According to DFT-PBEsol, PtNiGe2 (P21/m, No. 11) has a separation of the closest pair of atoms of 2.326 Å.